First-principles data

Within BLYP, Ag2HgSiO4 in I-42m is found to have a density of states within about 0.2 eV of the Fermi level of 0.285 states/eV per atom.

intermetallic WCu2 in P6/mmm was studied in HSE, where its density of states within about 0.2 eV of the Fermi level equals 0.545 states/eV per atom and its mean Fermi velocity equals 3.910 10⁵ m/s.

Within HSE03, YCu4Al2 in I4/mmm is found to have a density of states within about 0.2 eV of the Fermi level of 0.292 states/eV per atom.

Si3C2 in Cm ((001) biaxial strain, ε = -0.8%) was studied in r²SCAN+D4, where its density of states within about 0.2 eV of the Fermi level equals 0.130 states/eV per atom.

intermetallic V2Rh3 in Immm (at p = 8 GPa) was studied in vdW-DF-cx, where its density of states within about 0.2 eV of the Fermi level equals 1.038 states/eV per atom.

Y2CuZnAs2O2 in P-4m2 ((110) biaxial strain, ε = +2.4%) was studied in LDA, where its density of states within about 0.2 eV of the Fermi level equals 0.181 states/eV per atom, its energy relative to the unstrained cell equals 9.152 meV/atom and its mean in-plane stress, positive in tension equals 3.711 GPa.

intermetallic Pd2Au in Immm was studied in MS1, where its density of states within about 0.2 eV of the Fermi level equals 1.376 states/eV per atom and its mean Fermi velocity equals 2.974 10⁵ m/s.

Ti2AgAl3 in Cmmm (-1.5% biaxial strain in the (010) plane) was studied in AM05, where its density of states within about 0.2 eV of the Fermi level equals 0.494 states/eV per atom.

Within HISS, intermetallic La4Hg3Zn in P4/mmm (at p = 8 GPa) is found to have a density of states within about 0.2 eV of the Fermi level of 0.770 states/eV per atom.

the niobium telluride Nb3Te2 in I4/mmm ((001) biaxial strain, ε = +1%) was studied in MN15-L, where its density of states within about 0.2 eV of the Fermi level equals 0.486 states/eV per atom.

Within BEEF-vdW, intermetallic PdAuIn2 in Fm-3m (constrained to the PdNiIn2 lattice) is found to have a density of states within about 0.2 eV of the Fermi level of 0.222 states/eV per atom and a mean Fermi velocity of 12.25 10⁵ m/s.

Within HISS, intermetallic Ag4SnBi in F-43m is found to have a density of states within about 0.2 eV of the Fermi level of 0.414 states/eV per atom.

intermetallic Fe7Al2 in P-3m1 (+3.6% biaxial strain in (0001), no Poisson relaxation) was studied in r²SCAN, where its density of states within about 0.2 eV of the Fermi level equals 0.494 states/eV per atom, its spin polarisation near the Fermi level equals -37.69 %, its largest spin moment on one atom equals 2.784 μB, its energy relative to the unstrained cell equals 35.22 meV/atom and its mean in-plane stress, positive in tension equals 12.02 GPa.

TaMoCN in R3m was studied in GGA-PBEsol, where its density of states within about 0.2 eV of the Fermi level equals 0.358 states/eV per atom, its mean Fermi velocity equals 5.664 10⁵ m/s, its shear modulus (Hill average) equals 65.54 GPa, its Young's modulus (Hill average) equals 183.5 GPa, its elastic constant C11 equals 522.1 GPa and its elastic constant C12 equals 258.4 GPa.

intermetallic LaAgInGa2 in Imm2 was studied in LDA (VWN), where its density of states within about 0.2 eV of the Fermi level equals 0.281 states/eV per atom.

Within r²SCAN+rVV10, Ti3Ir2NiZn3 in P-62m (remark: doubtful: the average over energy may be far from the value at the Fermi level itself, and can even change the other way) is found to have a density of states within about 0.2 eV of the Fermi level of 0.714 states/eV per atom.

Within HISS+SOC, Ta2WCN2 in Amm2 is found to have a density of states within about 0.2 eV of the Fermi level of 0.034 states/eV per atom.

intermetallic NiAg4Al5 in P4/mmm was studied in LDA, where its density of states within about 0.2 eV of the Fermi level equals 0.329 states/eV per atom.

Within LDA, the scandium copper silicide ScCuSi in P63/mmc ((0001) biaxial strain, ε = -1.6%) is found to have a density of states within about 0.2 eV of the Fermi level of 0.469 states/eV per atom, an energy relative to the unstrained cell of 7.004 meV/atom and a mean in-plane stress, positive in tension of -4.607 GPa.

Within r²SCAN+D3(BJ), As5P3 in P3m1 is found to have a density of states within about 0.2 eV of the Fermi level of 0.117 states/eV per atom.

Within r²SCAN+SOC, V4In2CO in P-3m1 is found to have a density of states within about 0.2 eV of the Fermi level of 0.673 states/eV per atom.

Within v2-sregTM, the tantalum copper selenide TaCuSe2 in P63mc is found to have a density of states within about 0.2 eV of the Fermi level of 0.049 states/eV per atom.

TaPdGe2 in P4/nmm was studied in r²SCAN+SOC, where its density of states within about 0.2 eV of the Fermi level equals 0.494 states/eV per atom.

Within r²SCAN, intermetallic W7Cu in C2/m is found to have a density of states within about 0.2 eV of the Fermi level of 0.439 states/eV per atom.